Computed values

r2SCAN run on BaHg2O2Cl2 (P4/mbm) finished: avg. Bader vol. (Ba) = 25.4 Å^3, avg. Bader vol. (Hg) = 21.7 Å^3, avg. Bader vol. (O) = 14.4 Å^3, avg. Bader vol. (Cl) = 28.2 Å^3
r2SCAN run on Zr2CoPdCu2In2 (P-4m2) finished: avg. Bader vol. (Zr) = 14.2 Å^3, avg. Bader vol. (Co) = 16.3 Å^3, avg. Bader vol. (Pd) = 20.1 Å^3, avg. Bader vol. (Cu) = 15.5 Å^3, avg. Bader vol. (In) = 18.5 Å^3
r2SCAN+rVV10 run on Ca3Th2HfAs6 (C2/m) finished: avg. Bader vol. (Ca) = 14.1 Å^3, avg. Bader vol. (Th) = 22.5 Å^3, avg. Bader vol. (Hf) = 15.0 Å^3, avg. Bader vol. (As) = 34.3 Å^3
r2SCAN run on HfNb(PO4)3 (R3c) finished: avg. Bader vol. (Hf) = 9.8 Å^3, avg. Bader vol. (Nb) = 8.9 Å^3, avg. Bader vol. (P) = 2.8 Å^3, avg. Bader vol. (O) = 16.7 Å^3
r2SCAN+U run on RbMnScF6 (P312) finished: avg. Bader vol. (Rb) = 27.7 Å^3, avg. Bader vol. (Mn) = 10.3 Å^3, avg. Bader vol. (Sc) = 8.2 Å^3, avg. Bader vol. (F) = 17.2 Å^3
r2SCAN+rVV10 run on ErTeI (Pmmn) finished: avg. Bader vol. (Er) = 16.6 Å^3, avg. Bader vol. (Te) = 44.7 Å^3, avg. Bader vol. (I) = 49.3 Å^3
r2SCAN run on Ca2CuAs2 (C2/m) finished: avg. Bader vol. (Ca) = 14.4 Å^3, avg. Bader vol. (Cu) = 18.0 Å^3, avg. Bader vol. (As) = 31.8 Å^3
r2SCAN run on CaSc3 (P-6m2) finished: avg. Bader vol. (Ca) = 19.6 Å^3, avg. Bader vol. (Sc) = 28.6 Å^3